First-principles data

At the mBJ level, orthorhombic PbAs₂S₄ [No. 62] (at 3 gigapascals) shows a harmonic average of the effective mass of holes over crystal directions of 0.765 m₀.